DFT results

Calculations on Ge on Si's site near the interface of SiO2 on Si0.75Ge0.25(110) strained to Si (at a depth of 1.1 Å in amorphous SiO2 from interface 1, 4-fold coordinated by O) with HSE06 hybrid DFT (remark: one site in one model; shallow levels aren't counted) yield a sole stable charge state within the Si0.75Ge0.25 band gap of 0.00 e.